Calculated properties

We ran r2SCAN on interstitial N at the coincidence interface of Si-terminated NiSi2(111) with O-terminated α-quartz SiO2(0001) (areal solute density 1/0.88 nm⁻², commensurate 7:4 surface cells, θ = 19.1°, ε(SiO$_{2}$) = 2.4%, 2.4%) (remark: not checked against measurements; an idealized interface, with no sites tried inside the SiO2; the partner has distorted) and found that its segregation energy of the most favorable segregation site, with respect to an interstitial site in bulk NiSi$_{2}$ (negative for binding) is -2.70 eV.